{"formula": "PtZrS2Se2", "case": "two-dimensional crystal", "xc": "PBE", "lattice constant a [Å]": 3.688, "lattice constant b [Å]": 6.094, "mean distance to the nearest neighbour [Å]": 2.478, "height between the outermost atoms [Å]": 3.251, "shortest distance from Zr to its first shell of neighbours [Å]": 2.459, "longest distance from Zr to its first shell of neighbours [Å]": 2.841}